Computed values

Task: estimate the DFT-r2SCAN result for an In atom (bonded to 6 O; 3.26 Å from the defect) at interstitial H (charge +1; as a hydroxyl; nearest metals Ga at 2.4 Å, Ga at 2.5 Å, In at 2.6 Å, Ga at 2.9 Å and In at 3.3 Å) in amorphous In-Ga oxide (In:Ga = 1:2) (remark: such values missed their lab check, which had only other elements; a learned potential made the glass; includes a lasting rearrangement of the glass).
Answer: C_Q (e²qQ/h) of ¹¹⁵In 159 MHz and EFG asymmetry parameter η 0.86

Task: estimate the HSE06 on r²SCAN geometries result for an In atom (bonded to 5 O; 3.58 Å from the defect) at an O vacancy holding one H (charge -1; as H on metal; the missing O was bonded to 2 In, 1 Ga and 1 Zn; nearest metals In at 2.1 Å, Zn at 2.1 Å, Ga at 2.3 Å, In at 2.9 Å and Ga at 3.4 Å) in amorphous In-Ga-Zn oxide (In:Ga:Zn = 2:3:1) (remark: such values missed their lab check, which had only other elements; a learned potential made the glass; it may ionize in a larger cell; metals trap two of the electrons, and in HSE06 such forms are almost never as stable as charge +1).
Answer: C_Q (e²qQ/h) of ¹¹⁵In -204 MHz

Task: estimate the DFT-r2SCAN result for an In atom (bonded to 5 O; to 6 O without the defect; 2.14 Å from the defect) at an O vacancy (charge +2; the missing O was bonded to 3 In and 1 Ga; nearest metals Ga at 1.8 Å, In at 2.1 Å, In at 2.1 Å, In at 2.6 Å and Ga at 3.8 Å) in a-In-Ga-O (cation ratio In:Ga = 2:1) (remark: such values missed their lab check, which had only other elements; a learned potential made the glass; includes a lasting rearrangement of the glass).
Answer: C_Q (e²qQ/h) of ¹¹⁵In -174 MHz and EFG asymmetry parameter η 0.69

Task: estimate the HSE06 on r²SCAN geometries result for an In atom (bonded to 6 O; 3.64 Å from the defect) at an O vacancy with one H 2.5 Å away (charge -1; as H on metal; the missing O was bonded to 2 In and 1 Ga; the metals nearest to the vacant site are In at 1.4 Å, Ga at 1.6 Å, In at 2.2 Å, In at 3.2 Å and In at 3.5 Å) in In-Ga-Zn oxide (amorphous, 10:1:1 metal atomic ratio) (remark: such values missed their lab check, which had only other elements; a learned potential made the glass; metals trap two of the electrons, and in HSE06 such forms are almost never as stable as charge +1).
Answer: C_Q (e²qQ/h) of ¹¹⁵In -211 MHz

Task: estimate the HSE06 on r²SCAN geometries result for an In atom (bonded to 6 O; 3.05 Å from the defect) at an O vacancy holding one H (charge -1; as H on metal; the missing O was bonded to 3 In and 1 Ga; nearest metals Ga at 1.6 Å, In at 1.8 Å, In at 2.3 Å, In at 2.7 Å and In at 3.4 Å) in amorphous In-Ga-Zn oxide (In:Ga:Zn = 3:1:1) (remark: such values missed their lab check, which had only other elements; a learned potential made the glass; metals trap two of the electrons, and in HSE06 such forms are almost never as stable as charge +1).
Answer: C_Q (e²qQ/h) of ¹¹⁵In -365 MHz

Task: estimate the DFT-r2SCAN result for an In atom (bonded to 6 O; to 5 O without the defect; 3.50 Å from the defect) at an O vacancy holding two H (charge +2; as one H on metal and a hydroxyl; the missing O was bonded to 4 In; nearest metals In at 1.9 Å, In at 2.0 Å, In at 2.4 Å, In at 2.6 Å and In at 3.3 Å) in a-In-Zn-O (cation ratio In:Zn = 2:1) (remark: such values missed their lab check, which had only other elements; a learned potential made the glass; includes a lasting rearrangement of the glass).
Answer: C_Q (e²qQ/h) of ¹¹⁵In -135 MHz and EFG asymmetry parameter η 0.14

Q: What does LAK on r²SCAN geometries give for an In atom (bonded to 6 O; 3.83 Å from the defect) at an O vacancy (charge 0; the missing O was bonded to 2 In and 2 Zn; nearest metals In at 1.6 Å, Zn at 1.9 Å, In at 2.2 Å, Zn at 2.7 Å and In at 3.8 Å) in a-In-Zn-O (cation ratio In:Zn = 5:1) (remark: such values missed their lab check, which had only other elements; a learned potential made the glass; it may ionize in a larger cell)?
A: The C_Q (e²qQ/h) of ¹¹⁵In is -178 MHz.

Task: estimate the LAK on r²SCAN geometries result for an In atom (bonded to 5 O; 3.25 Å from the defect) at interstitial H (charge -1; as a hydroxyl; nearest metals In at 2.5 Å, In at 2.6 Å, In at 2.6 Å, In at 2.7 Å and In at 3.0 Å) in amorphous In2O3 (remark: such values missed their lab check, which had only other elements; a learned potential made the glass; it may ionize in a larger cell; metals trap two of the electrons, and in HSE06 such forms are almost never as stable as charge +1; includes a lasting rearrangement of the glass).
Answer: C_Q (e²qQ/h) of ¹¹⁵In 242 MHz

Q: What does LAK on r²SCAN geometries give for an In atom (neighbours O at 2.18, 2.19, 2.22, 2.23 and 2.37 Å; H at 1.76 Å; nearest metal Ga at 3.11 Å; 1.76 Å from the defect) at interstitial H (charge -1; as H on metal; nearest metals In at 1.8 Å, Ga at 2.9 Å, Ga at 3.0 Å, Ga at 3.2 Å and Ga at 3.3 Å) in a-In-Ga-O (cation ratio In:Ga = 1:1) (remark: such values missed their lab check, which had only other elements; a learned potential made the glass; usually not the lowest form at this charge)?
A: The C_Q (e²qQ/h) of ¹¹⁵In is -328 MHz and the EFG asymmetry parameter η is 0.46.

Q: What does LAK on r²SCAN geometries give for an In atom (bonded to 5 O; 3.90 Å from the defect) at an O vacancy holding one H (charge +1; as H on metal; the missing O was bonded to 3 In and 2 Zn; nearest metals Zn at 1.9 Å, In at 2.1 Å, In at 2.5 Å, In at 2.7 Å and Zn at 2.7 Å) in a-In-Zn-O (cation ratio In:Zn = 1:2) (remark: such values missed their lab check, which had only other elements; a learned potential made the glass)?
A: The C_Q (e²qQ/h) of ¹¹⁵In is 144 MHz.

Task: estimate the DFT-r2SCAN result for an In atom (bonded to 5 O; 3.70 Å from the defect) at an O vacancy with one H 3.5 Å away (charge -1; as H on metal; the missing O was bonded to 1 In and 3 Zn; the metals nearest to the vacant site are Zn at 1.5 Å, Zn at 2.0 Å, Zn at 2.1 Å, In at 2.1 Å and In at 3.5 Å) in a-In-Zn-O (cation ratio In:Zn = 1:3) (remark: such values missed their lab check, which had only other elements; a learned potential made the glass; it may ionize in a larger cell; metals trap two of the electrons, and in HSE06 such forms are almost never as stable as charge +1).
Answer: C_Q (e²qQ/h) of ¹¹⁵In -162 MHz and EFG asymmetry parameter η 0.88

Q: What does LAK on r²SCAN geometries give for an In atom (bonded to 6 O; 3.29 Å from the defect) at interstitial H (charge +1; as a hydroxyl; nearest metals Ga at 2.3 Å, Ga at 2.5 Å, Ga at 2.6 Å, Ga at 2.7 Å and Ga at 2.9 Å) in a-In-Ga-O (cation ratio In:Ga = 1:5) (remark: such values missed their lab check, which had only other elements; a learned potential made the glass)?
A: The C_Q (e²qQ/h) of ¹¹⁵In is 215 MHz.

Task: estimate the DFT-r2SCAN result for an In atom (bonded to 5 O; 2.60 Å from the defect) at two interstitial H from a split H2 (charge 0; as one H on metal and a hydroxyl; the metals nearest to either H are Zn at 1.7 Å, Zn at 1.8 Å, Zn at 2.2 Å, In at 2.6 Å and In at 2.8 Å) in amorphous In-Ga-Zn oxide (In:Ga:Zn = 2:1:3) (remark: such values missed their lab check, which had only other elements; a learned potential made the glass).
Answer: C_Q (e²qQ/h) of ¹¹⁵In -208 MHz and EFG asymmetry parameter η 0.85

Q: What does LAK on r²SCAN geometries give for an In atom (bonded to 6 O; 2.96 Å from the defect) at interstitial H (charge -1; as a hydroxyl; nearest metals In at 2.5 Å, In at 2.5 Å, In at 2.8 Å, In at 3.0 Å and In at 3.3 Å) in amorphous In-Ga oxide (In:Ga = 3:1) (remark: such values missed their lab check, which had only other elements; a learned potential made the glass; it may ionize in a larger cell; metals trap two of the electrons, and in HSE06 such forms are almost never as stable as charge +1; includes a lasting rearrangement of the glass)?
A: The C_Q (e²qQ/h) of ¹¹⁵In is -112 MHz.

Task: estimate the LAK on r²SCAN geometries result for an In atom (bonded to 5 O; 2.85 Å from the defect) at interstitial H (charge +1; as a hydroxyl; nearest metals Ga at 2.6 Å, In at 2.7 Å, In at 2.8 Å, In at 2.9 Å and Zn at 3.3 Å) in In-Ga-Zn oxide (amorphous, 5:1:6 metal atomic ratio) (remark: such values missed their lab check, which had only other elements; a learned potential made the glass).
Answer: C_Q (e²qQ/h) of ¹¹⁵In 125 MHz

Task: estimate the LAK on r²SCAN geometries result for an In atom (bonded to 5 O and 1 H; to 5 O without the defect; 1.97 Å from the defect) at interstitial H (charge -1; as H on metal; nearest metals Zn at 1.8 Å, In at 2.0 Å, Zn at 2.6 Å, Ga at 2.8 Å and Ga at 2.9 Å) in In-Ga-Zn oxide (amorphous, 1:3:2 metal atomic ratio) (remark: such values missed their lab check, which had only other elements; a learned potential made the glass; usually not the lowest form at this charge).
Answer: C_Q (e²qQ/h) of ¹¹⁵In 171 MHz

Task: estimate the HSE06 on r²SCAN geometries result for an In atom (bonded to 5 O; 2.93 Å from the defect) at interstitial H (charge +1; as a hydroxyl; nearest metals In at 2.6 Å, In at 2.6 Å, In at 2.7 Å, In at 2.7 Å and In at 2.8 Å) in In-Ga-Zn oxide (amorphous, 5:1:3 metal atomic ratio) (remark: such values missed their lab check, which had only other elements; a learned potential made the glass).
Answer: C_Q (e²qQ/h) of ¹¹⁵In 296 MHz

Q: What does LAK on r²SCAN geometries give for an In atom (bonded to 5 O; 3.91 Å from the defect) at interstitial H (charge +1; as a hydroxyl; nearest metals Ga at 2.7 Å, In at 2.7 Å, In at 2.8 Å, In at 2.9 Å and In at 3.0 Å) in amorphous In-Ga-Zn oxide (In:Ga:Zn = 4:1:1) (remark: such values missed their lab check, which had only other elements; a learned potential made the glass; includes a lasting rearrangement of the glass)?
A: The C_Q (e²qQ/h) of ¹¹⁵In is -357 MHz.

Q: What does r²SCAN with semicore states give for an In atom (bonded to 5 O at 2.04 to 2.30 Å) in amorphous In-Ga-Zn oxide (In:Ga:Zn = 2:1:2) (defect-free, quenched sample 5) (remark: such values missed their lab check, which had only other elements; a learned potential made the glass; the sign means little, as η is near 1)?
A: The C_Q (e²qQ/h) of ¹¹⁵In is -268 MHz.